Calculated properties

## SiB₂ [P6/mmm]
r2SCAN, from the Fermi surface results
mean plasma energy ħω_p: 12.17 eV

## In3AsS2 [Immm]
r2SCAN, from the Fermi surface results
mean plasma energy ħω_p: 5.22 eV

## Co2AlSi2 [P-3m1]
r2SCAN, from the Fermi surface results
mean plasma energy ħω_p: 4.50 eV

## K2MgSb [P4/nmm]
r2SCAN, from the Fermi surface results
mean plasma energy ħω_p: 2.20 eV

## Ti₃In [Pm3̄n]
r2SCAN, from the Fermi surface results
mean plasma energy ħω_p: 1.98 eV